DFT results

Crystal & Space group & Case & Functional & Result \\
\hline
Sc4Sb3Se & Pm-3m & - & PBEsol & atomic volume 23.4 Å3/atom \\
Cs2SnPbSb2 & Pm & - & HSEsol & atomic volume 40.6 Å3/atom \\
Ga5P2As3 & R3m & on the lattice of In5P2As3 & r2SCAN & mean distance to the closest neighbouring atom 2.581 Å; average distance from the Ga site to its 4 nearest neighbors 2.610 Å \\
Ag2POF5 & Imm2 & - & r2SCAN & atomic volume 15.9 Å3/atom \\